Simulation summary

S-covered NiAl(110) at a coverage of 1.1 S atoms/nm², starting from the clean surface, reaction H2S(g) → S(surface) + H2(g), 0.92 nm^2 surface supercell
functional: rev-vdW-DF2//r2SCAN+rVV10
remark: r2SCAN+rVV10 missed its lab check
mean reaction energy (from zero up to this coverage): -1.70 eV

thermal ALD cycle Ru$_{3}$(CO)$_{12}$ / purge / NH$_{3}$ / purge for Ru on Ru(0001), doses: 10 Pa for 2 s then 100 Pa for 10 s, with 5 s purges
functional: a mean-field microkinetic model on optB88-vdW//rev-vdW-DF2 (worse than guessing on published processes)
remark: this model missed its lab check; the model has no sink for the precursor's carbon, so any that stays limits growth; unlimited, CVD-like growth from an endless supply of gas
net Ru growth per cycle (100 °C): 2.2 atoms/nm²
net Ru growth per cycle (400 °C): 140000 atoms/nm²

amorphous Si3N4 with 4.3 F and 4.3 NH per nm², band of the Si-F stretch of F bonded to Si (the lower in wavenumber of 2 such; 4 modes per cell), supercell cross-section 1.2 nm²
functional: DFT (PBEsol)
remark: not checked against measurements; one small patch, and a learned potential made the glass; less sure, as it couples to atoms that were held; rough, from few k-points
infrared intensity (per cell, summed over both in-plane directions): 140 km/mol

Cl adatom on a freestanding h-BN monolayer
functional: HSE06 hybrid DFT
remark: not checked against measurements
binding energy of the free neutral atom to the sheet (positive if bound): 0.33 eV

two-atom system of uncharged Ti and Bi in free space, energies in the center-of-mass system, collision at zero impact parameter, lowest state found
functional: scalar-relativistic Hartree-Fock
remark: not checked against measurements
distance of closest approach (at 300 eV): 0.908 Å
distance of closest approach (at 1000 eV): 0.656 Å
distance of closest approach (at 3000 eV): 0.4665 Å

SiO$_{2}$(101) (α-cristobalite, OSiMe3: 2.4 nm⁻², OH: 2.4 nm⁻²), N atom (in C2H6N; bonded to 2 C, and to C of the surface) of reacted Sn(NMe2)4 (split into C4H12N2Sn (with no bond to the surface), C2H6N (on Si) and C3H9N (with CH3 from the slab, with no bond to the surface)), surface coverage 0.61 nm⁻²
functional: r2SCAN on r2SCAN+rVV10 geometries
remark: one of several forms of this termination; other products may be lower
Bader charge of N (ground state): -1.15 e
Bader charge of N (with the core hole, counting its charge): -1.16 e
adsorbate's gain of Bader electrons with the core hole (which overstates the charge transfer): 0.35

amorphous In-Ga oxide (In:Ga = 1:5), Ga atom (neighbours O at 1.86, 1.89 and 1.94 Å; nearest metal In at 2.99 Å; 2.01 Å from the defect) with the most spin in its sphere at an O vacancy holding one H (charge 0; as H on metal; the missing O was bonded to 1 In and 2 Ga; nearest metals Ga at 1.8 Å, Ga at 2.0 Å, In at 2.1 Å, Ga at 3.6 Å and Ga at 3.6 Å)
functional: LAK on r2SCAN geometries
remark: not checked against measurements; a learned potential made the glass; it may ionize in a larger cell; the isotropic part lacks core polarization; this form is never the stable one in HSE06
isotropic ⁶⁹Ga hyperfine coupling: 4098 MHz
principal ⁶⁹Ga hyperfine value (smallest in size): 4019 MHz
principal ⁶⁹Ga hyperfine value (middle in size): 4022 MHz
principal ⁶⁹Ga hyperfine value (largest in size): 4252 MHz

Si(100)-(2×1), with one H on each dimer atom, etch step (*Si)2(*SiH)CH + F2(g) → (*Si)2CHF + *SiHF (F2 breaking the C-Si dimer bond; C in place of the reacting Si atom), 1.18 nm² cell
functional: r2SCAN+rVV10
remark: the product probably lies well above its usual form
zero-point correction to the reaction energy (from the separated reactants to the product): 0.09 eV